Calculated properties

crystal, system, theory, remark, result
clean (112̄0) surface of InN, "reaction Si (adatom) + In (top layer) → Si (top layer) + In (adatom) (an adatom's exchange into the top layer), slab model with a 1.40 nm² lateral cell", r2SCAN+rVV10, -, lower bound on the imaginary frequency of the transition state 143 cm⁻¹
gas-phase dissociative electron attachment e⁻ + Si(OEt) → Si⁻ + OEt, -, ωB97M-V//ωB97X-D3(BJ), not checked against measurements; a structure keeps a stray imaginary mode, thermochemical threshold E_th(0 K) 3.25 eV